First-principles data

crystal	space group	system	functional	remark	result
Si	-	substitutional gold atom paired with a substitutional boron atom (Au_{Si}–B_{Si}), charge 0, spin 1, about C1 symmetry, nucleus: Si with 4 Si at 2.35 to 2.39 Å, 3.6 Å from the atom with the most spin	PBEsol on HSE06 geometries	the ground state is unsure	net spin within the atom's Voronoi cell 0.043 electrons
4H-SiC	-	boron replacing carbon (B_{C}), 4H polytype, charge +1, spin 1, on the quasi-cubic site of C, about Cs symmetry, nucleus: Si with 3 C at 1.86 to 1.89 Å and 1 B at 2.01 Å, 2.01 Å from the atom with the most spin, mean of 2 alike	PBEsol on HSE06 geometries	the ground state is unsure	net spin within the atom's Voronoi cell 0.071 electrons
o-HfO₂	Pca2₁, No. 29	vacant hafnium site paired with a vacant oxygen site (Va_{Hf}–Va_{O}), charge -3, spin 1/2, on the O site with 3 Hf at a mean 2.10 Å, about C1 symmetry, nucleus: Hf with 7 O at 2.04 to 2.27 Å, 3.52 Å from the atom with the most spin	HSE	the electron may be partly the host's own	net spin within the atom's Voronoi cell 0.010 electrons; integrated s spin density inside the atomic PAW sphere 0.001 electrons; N_d↑ − N_d↓ in the atom's PAW sphere 0.008 electrons
beta-Si₃N₄	P6₃/m, No. 176	germanium replacing silicon (Ge_{Si}), charge -1, spin 1/2, about Cs symmetry, nucleus: Si with 4 N at 1.71 to 1.74 Å, 5.88 Å from the atom with the most spin, mean of 2 alike	PBEsol on HSE06 geometries	this charge is never the stable one	net spin within the atom's Voronoi cell 0.008 electrons
alpha-quartz SiO₂	-	hafnium replacing silicon paired with an interstitial hydrogen atom (Hf_{Si}–Hᵢ), charge 0, spin 1/2, about C1 symmetry, nucleus: Si with 4 O at 1.60 to 1.62 Å, 3.7 Å from the atom with the most spin	PBEsol on HSE06 geometries	this charge is never the stable one	net spin within the atom's Voronoi cell 0.004 electrons